First-principles data

## Cd2HgZnTe4 [P-42m]
SG4 results
calculated width of the largest electronic gap close to EF: 0.389 eV
calculated occupied-unoccupied gap: 0.389 eV

## V6PtIn [Pm-3], neutral platinum on the indium site (Pt_{In}), 32-atom supercell
GGA-PBEsol results
density of electronic states g(E) within roughly 0.4 eV on either side of the Fermi level: 1.225 states/eV per atom